r²SCAN+rVV10 predicts that an O atom (bonded to C and Si; one of 3 alike) of intact adsorbed Si(OEt)4 on dried a-SiO2 with strained, exposed Si atoms and 1.4 free OH groups per nm² (θ = 0.69 nm⁻²) (remark: one small patch, and a learned potential made the glass; the surface is metastable, as it has a lower form; at best metastable, as a reacted form is lower) has a bonded O–C distance of 1.44 angstrom, a bonded O–Si distance of 1.61 angstrom and a vertical position with respect to the top non-H surface atom prior to adsorption of 2.0 angstrom. r²SCAN+rVV10 predicts that an O atom (in C5H7O2; bonded to C, and to 2 La of the surface) of reacted acetylacetone (enol) (split into C5H7O2 (on La) and H (on O)) on bare hexagonal La2O3(0001) (coverage 0.83 per nm²) (remark: other products may be lower) has a bonded O–C distance of 1.27 angstrom, a shortest O–La bond length to the surface of 2.58 angstrom, a maximum O–La bond distance to the substrate of 3.09 angstrom and a vertical position with respect to the top non-H surface atom prior to adsorption of 1.4 angstrom. r²SCAN+rVV10 predicts that an O atom (in C5CrO5; bonded to C; 2.4 Å above the adsorbate-free surface's top heavy atom; one of 4 alike) of the adsorbed product of the step Cr(CO)6 → Cr(CO)5* + CO on NH2/NH-terminated β-Si3N4(0001) with 6.0 NH2 nm⁻² and 6.0 NH nm⁻² (θ = 0.67 nm⁻²) (remark: the product may have lower forms) has a bonded O–C distance of 1.15 angstrom. r²SCAN+rVV10 gives an O atom (bonded to C, and to Si of the surface; accepting an H bond from O) of intact adsorbed acetone on amorphous Si2N2O surface with NH2, OH and NH densities of 1.7, 3.4 and 3.4 nm⁻², respectively (θ = 0.85 nm⁻²) (remark: one small patch, and a learned potential made the glass; the surface is metastable, as it has a lower form) a bonded O–C distance of 1.43 angstrom, an adsorbate–surface O–Si bond length of 1.70 angstrom, a H···A distance as acceptor A in O–H···A of 1.89 angstrom and a vertical position with respect to the top non-H surface atom prior to adsorption of -0.4 angstrom.